Simulation summary

r2SCAN on r2SCAN+rVV10 geometries predicts that an O atom (in C5H7O2; bonded to C, and to Zn of the surface; one of 2 alike) of reacted acetylacetone (enol) (split into C5H7O2 (on Zn) and H (on O)) on hydroxylated wurtzite ZnO(10-10) (OH_t 3.0 nm⁻², OH_br 3.0 nm⁻², H2O 3.0 nm⁻²) (θ = 0.75 nm⁻²) (remark: other products may be lower) has a ground-state q_Bader(O) of -1.23 e, an O Bader charge (core-hole state, incl. hole charge) of -0.74 e, a ΔN_Bader of the adsorbate (core-hole state minus ground state, overestimates charge transfer) of 0.16 and a max–min spread in initial-state O 1s chemical shifts among like atoms of 0.18 eV.
r2SCAN on r2SCAN+rVV10 geometries gives an O atom (bonded to O, and to Ga of the surface) of intact adsorbed O2 on clean (10-10) surface of GaN (θ = 1.01 nm⁻²) a ground-state q_Bader(O) of -0.61 e.
r2SCAN meta-GGA predicts that an added O atom (bonded to 2 Zr at 2.04 to 2.06 Å and 1 W at 2.07 Å; 1.9 Å into the orthorhombic Hf0.5Zr0.5O2 from the electrode's outer plane that the polarization points towards) at interstitial O (1.9 Å into the orthorhombic Hf0.5Zr0.5O2 from the electrode's outer plane that the polarization points towards) in a stack of orthorhombic Hf0.5Zr0.5O2 capacitor with W(001) electrodes and 6.0 excess oxygen atoms per nm² (remark: one small model of the interface; the stack has a lower, rebuilt form; includes a wider rearrangement of the stack) has a q_Bader(O) in the ground state of -1.28 e and an increase in electron population on the core-hole atom from states within about 1 eV of the Fermi energy of -0.02.
r2SCAN on r2SCAN+rVV10 geometries predicts that a surface O atom (bonded to 3 Hf; 3.1 Å below the adsorbate-free surface's top heavy atom) beside intact adsorbed Si(OEt)4 on fluorinated monoclinic HfO2(-111) with a surface F density of 18.3 × 10¹⁴ cm⁻² (θ = 0.76 nm⁻²) (remark: the surface is metastable, as it has a lower form; a bond of the surface opens) has a ground-state q_Bader(O) of -1.26 e and an O Bader charge (core-hole state, incl. hole charge) of -0.76 e.
r2SCAN on r2SCAN+rVV10 geometries gives a surface O atom (bonded to H and 2 La, and to Zr of the adsorbate; 0.2 Å above the adsorbate-free surface's top heavy atom) beside the adsorbed product of the step O-Zr(NEtMe)3* + H2O → O-Zr(NEtMe)2(OH)* + HNEtMe (earlier: Zr(NEtMe)4 binds at O-H and loses NEtMe as HNEtMe) on hydroxylated hexagonal La2O3(0001) with a surface OH concentration of 10.0 × 10¹⁴ cm⁻² (θ = 0.83 nm⁻²) (remark: one of several forms of this termination; the surface is metastable, as it has a lower form; the product may have lower forms; a little less sure, as it converged slowly) an O Bader charge (core-hole state, incl. hole charge) of -0.86 e.
r2SCAN on r2SCAN+rVV10 geometries predicts that an O atom (in C5O5W; bonded to C; 5.1 Å above the adsorbate-free surface's top heavy atom) of reacted W(CO)6 (split into C5O5W (on Ge) and CO (on Ge)) on clean Ge(100)-p(2×2) with buckled dimers (θ = 0.78 nm⁻²) (remark: other products may be lower) has a ground-state q_Bader(O) of -1.14 e.
r2SCAN meta-GGA predicts that a defect pair of a zirconium atom occupying a gallium lattice site and a calcium atom occupying a gallium lattice site in monoclinic gallia (charge 0, on the Ga site with 6 O at 1.94 to 2.07 Å, atom: O with 2 Ga at 1.85 to 2.01 Å, 1 Zr at 2.11 Å and 1 Ca at 2.35 Å, 2.1 Å from the defect) has an O Bader charge q (ground state) of -1.34 e and an O Bader charge variation ΔQ with respect to the perfect lattice of -0.03 e.
r2SCAN on r2SCAN+rVV10 geometries predicts that a surface O atom (bonded to Si, and to In of the adsorbate; accepting an H bond from O; 0.4 Å below the adsorbate-free surface's top heavy atom) beside the adsorbed product of the step O-InMe2* + NH3 → O-InMe(NH2)* + CH4 (earlier: InMe3 binds at O-H and loses Me as CH4) on α-cristobalite SiO2(101) with 4.9 single silanols per nm² (coverage 0.61 per nm²) (remark: the product may have lower forms) has a ground-state q_Bader(O) of -1.50 e and an O Bader charge (core-hole state, incl. hole charge) of -0.85 e.
r2SCAN on r2SCAN+rVV10 geometries predicts that a surface O atom (bonded to H and Al, and to Ta of the adsorbate; donating an H bond to O; 0.6 Å below the adsorbate-free surface's top heavy atom) beside intact adsorbed Ta(NMe2)5 on amorphous Al2O3 with 7.2 OH per nm² (coverage 0.45 per nm²) (remark: one small patch, and a learned potential made the glass; the surface is metastable, as it has a lower form; partly dissociated, with a bond stretched by over 18%; at best metastable, as a reacted form is lower; a bond of the surface opens) has a ground-state q_Bader(O) of -1.41 e and an O Bader charge (core-hole state, incl. hole charge) of -1.06 e.
r2SCAN meta-GGA predicts that an O atom (bonded to 2 Ta at 1.87 to 1.92 Å with an angle of 157°; 3.4 Å from the defect's centre; 5.2 Å into the amorphous Ta2O5 from the electrode's outer plane) at N on O's site (2.0 Å into the amorphous Ta2O5 from the electrode's outer plane) in a stack of TiN(001)/amorphous Ta2O5/TiN(001) with an excess of 5.2 O atoms nm⁻² (remark: one small model of the interface) has a q_Bader(O) in the ground state of -1.18 e and an increase in electron population on the core-hole atom from states within about 1 eV of the Fermi energy of 0.00.
r2SCAN meta-GGA predicts that As on Ge's site next to Si on Ge's site in rutile GeO2 (P42/mnm) (charge -1, atom: O with 1 Si at 1.74 Å, 1 Ge at 1.88 Å and 1 As at 2.05 Å, 1.7 Å from the defect) has an O Bader charge q (ground state) of -1.40 e and an O Bader charge variation ΔQ with respect to the perfect lattice of -0.11 e.
r2SCAN meta-GGA predicts that a defect pair of a phosphorus atom occupying a silicon lattice site and a nitrogen atom occupying an oxygen lattice site in tetragonal HfSiO4 (hafnium orthosilicate) (I4_1/amd, tetragonal) (net charge -2 e) has a net atomic charge from Bader analysis for one O atom 4.6 Å from the center of the defect of -1.44 e.
r2SCAN meta-GGA predicts that a defect pair of a hafnium atom occupying an indium lattice site and a gallium atom occupying an indium lattice site in cubic indium sesquioxide (charge +1, on the In site with 6 O at 2.18 Å and the In site with 6 O at 2.13 to 2.23 Å, atom: O with 1 Hf at 2.06 Å, 1 Ga at 2.13 Å and 2 In at 2.28 to 2.29 Å, 2.1 Å from the defect) has an O Bader charge q (ground state) of -1.32 e and an O Bader charge variation ΔQ with respect to the perfect lattice of -0.03 e.
r2SCAN on r2SCAN+rVV10 geometries gives an O atom (in Cl3MoO; bonded to Mo, and to Ir of the surface) of reacted MoOCl4 (split into Cl3MoO (on Ir and O) and Cl (on Ir)) on O-covered Ir(111) (0.25 ML, fcc sites, 2×2) (θ = 0.98 nm⁻²) (remark: other products may be lower) a ground-state q_Bader(O) of -0.84 e, an O Bader charge (core-hole state, incl. hole charge) of -0.63 e and a ΔN_Bader of the adsorbate (core-hole state minus ground state, overestimates charge transfer) of 0.89.
r2SCAN on r2SCAN+rVV10 geometries gives a surface O atom (bonded to 3 Ru, and to Ga of the adsorbate; 0.1 Å above the adsorbate-free surface's top heavy atom) beside intact adsorbed GaCl3 on O(2×2)/Ru(0001) surface with hcp-site O at 1/4 ML coverage (θ = 0.99 nm⁻²) (remark: at best metastable, as a reacted form is lower) a ground-state q_Bader(O) of -1.08 e and an O Bader charge (core-hole state, incl. hole charge) of -0.75 e.
r2SCAN meta-GGA gives a defect pair of a vacant oxygen site and a fluorine atom occupying an oxygen lattice site in rutile (titania) (charge +3, atom: O with 3 Ti at 1.76 to 2.03 Å, 2.8 Å from the defect) an O Bader charge q (ground state) of -1.10 e and an O Bader charge variation ΔQ with respect to the perfect lattice of 0.07 e.
r2SCAN on r2SCAN+rVV10 geometries predicts that a surface O atom (bonded to H and 2 Zr; donating an H bond to Cl; 0.3 Å below the adsorbate-free surface's top heavy atom) beside intact adsorbed BCl3 on hydroxylated (-111) face of monoclinic-phase ZrO2 bearing 4.5 bridging OH groups per square nanometer (θ = 0.75 nm⁻²) (remark: a bond of the surface opens) has a ground-state q_Bader(O) of -1.32 e and an O Bader charge (core-hole state, incl. hole charge) of -0.83 e.
r2SCAN meta-GGA predicts that O at a vacancy trap on the Nb sublattice of hexagonal NbB2 (niobium diboride) (P6/mmm, hexagonal) (nearest neighbors of O: 2 B) (remark: the real crystal is probably full of vacancies, unlike this ideal one) has a partial charge on oxygen from Bader analysis of -1.66 e and a volume of the O atom's Bader basin of 9.8 Å³.
r2SCAN on r2SCAN+rVV10 geometries predicts that an O atom (in Cl3OW; bonded to W, and to Mo of the surface) of reacted WOCl4 (split into Cl3OW (on Mo) and Cl (on Mo)) on bare Mo(110) (coverage 0.89 per nm²) (remark: other products may be lower) has a ground-state q_Bader(O) of -1.01 e, an O Bader charge (core-hole state, incl. hole charge) of -0.70 e and a ΔN_Bader of the adsorbate (core-hole state minus ground state, overestimates charge transfer) of 0.87.
r2SCAN meta-GGA predicts that interstitial O in ZrC (Fm-3m) (most stable site, O takes a site of C and pushes that atom out, O next to 6 Zr and 1 C, host C displaced off the lattice sites) has a partial charge on oxygen from Bader analysis of -1.45 e and a volume of the O atom's Bader basin of 12.4 Å³.
r2SCAN meta-GGA gives a defect pair of a hydrogen interstitial and a titanium atom occupying a hafnium lattice site in HfZrO4 (hafnium zirconate) (Pc, monoclinic) (polar o-phase, (001) planes stacked Hf/Zr/Hf/Zr, q = +1) a net atomic charge from Bader analysis for one O atom 4.8 Å from the center of the defect of -1.34 e.
r2SCAN on r2SCAN+rVV10 geometries predicts that an O atom (in CO2; bonded to C, and to Si of the surface) of reacted CO2 (inserted into a surface Si-Si bond) on Si(100)-(2×1):H,NH2 with one of each on every dimer and all NH2 along the same edge of the row (θ = 0.85 nm⁻²) (remark: other products may be lower) has a ground-state q_Bader(O) of -1.41 e, an O Bader charge (core-hole state, incl. hole charge) of -0.83 e and a ΔN_Bader of the adsorbate (core-hole state minus ground state, overestimates charge transfer) of 0.36.
r2SCAN meta-GGA gives a defect pair of a hafnium atom occupying an yttrium lattice site and an aluminum atom occupying an yttrium lattice site in C-type yttrium(III) oxide (defect charge -1, 6-fold Y site (Y–O 2.25–2.33 Å) and 6-fold Y site (Y–O 2.28 Å)) a net atomic charge from Bader analysis for one O atom 1.9 Å from the center of the defect of -1.38 e, a net atomic charge from Bader analysis for one O atom 2.0 Å from the center of the defect of -1.41 e, a net atomic charge from Bader analysis for one O atom 2.3 Å from the center of the defect of -1.60 e, a net atomic charge from Bader analysis for one O atom 2.9 Å from the center of the defect of -1.45 e, a net atomic charge from Bader analysis for one Y atom 3.0 Å from the center of the defect of 2.21 e and a net atomic charge from Bader analysis for one O atom 3.2 Å from the center of the defect of -1.59 e.
r2SCAN on r2SCAN+rVV10 geometries predicts that an O atom (bonded to C and Ge) of intact adsorbed Ge(OMe)4 on bare Cu(111) (coverage 1.14 per nm²) (remark: at best metastable, as a reacted form is lower) has a ground-state q_Bader(O) of -1.19 e.